Computed values

Within r²SCAN+rVV10, the HfTe3(001)/BiOCl(001) interface (remark: this method failed a lab check: work of separation) is found to have a work of separation of 0.302 J m⁻².
the Ru(0001)/cubic GaN(110) interface was studied in r²SCAN+rVV10 (remark: this method failed a lab check: work of separation), where its work of separation equals 2.43 J m⁻².
the Ca(100)/Re(0001) interface was studied in r²SCAN+rVV10, where its work of separation equals 2.20 J m⁻², its minimum interfacial distance equals 2.83 angstrom and its work function of Ca minus that of Re equals -2.22 eV.
the GaAs(110)/ZnAl2S4(110) interface was studied in r²SCAN+rVV10, where its work of separation equals 0.569 J m⁻², its minimum interfacial distance equals 2.38 angstrom and its interface dipole potential equals 0.0715 eV.
the NbAs(101)/ε-GaSe(0001) interface was studied in r²SCAN+rVV10 (remark: this method failed a lab check: work of separation), where its work of separation equals 0.410 J m⁻².
the cubic ZnS(100)/PbSb2O6(10-12) interface was studied in r²SCAN+rVV10, where its work of separation equals 1.36 J m⁻², its minimum interfacial distance equals 1.91 angstrom and its interface dipole potential equals -0.318 eV.
Within r²SCAN+rVV10, the AlAs(110)/Li2S(110) interface is found to have a work of separation of 1.39 J m⁻², a minimum interfacial distance of 2.38 angstrom and an interface dipole potential of 1.65 eV.
the SrTiO3(100)/Bi2GeO5(100) interface was studied in r²SCAN+rVV10, where its work of separation equals 1.72 J m⁻², its minimum interfacial distance equals 2.02 angstrom and its interface dipole potential equals 0.0282 eV.
the WC(10-11)/CuAl2(101) interface was studied in r²SCAN+rVV10, where its work of separation equals 3.56 J m⁻², its minimum interfacial distance equals 2.10 angstrom and its work function of WC minus that of CuAl2 equals -0.488 eV.
the Xe(111)/SrMg2Bi2(0001) interface was studied in r²SCAN+rVV10, where its work of separation equals 0.155 J m⁻², its minimum interfacial distance equals 3.54 angstrom and its interface dipole potential equals -0.333 eV.
the LiCl(100)/Ga2AsP(001) [zincblende (100)] interface was studied in r²SCAN+rVV10, where its work of separation equals 0.280 J m⁻², its minimum interfacial distance equals 2.44 angstrom and its interface dipole potential equals -0.962 eV.
Within r²SCAN+rVV10, Imma Zn2SnO4(100) [spinel (110)] on P42/nmc HfO2(100) is found to have a work of separation of 2.19 J m⁻², a minimum interfacial distance of 1.95 angstrom and an interface dipole potential of 1.27 eV.
P-3m1 CaI2(0001) on R-3m KNdTe2(0001) was studied in r²SCAN+rVV10, where its work of separation equals 0.180 J m⁻², its minimum interfacial distance equals 3.73 angstrom and its interface dipole potential equals 0.521 eV.
Within r²SCAN+rVV10, the TaSi2(10-10)/hexagonal BN(0001) interface, coincidence cell 2 (remark: this method failed a lab check: work of separation) is found to have a work of separation of 0.597 J m⁻².
Within r²SCAN+rVV10, the TaS2(0001)/ZrB12(111) interface is found to have a work of separation of 1.46 J m⁻², a minimum interfacial distance of 1.91 angstrom and a work function of TaS2 minus that of ZrB12 of 0.831 eV.
the SnO(001)/Bi4Ge3O12(100) interface was studied in r²SCAN+rVV10, where its work of separation equals 0.516 J m⁻², its minimum interfacial distance equals 2.04 angstrom and its interface dipole potential equals -0.979 eV.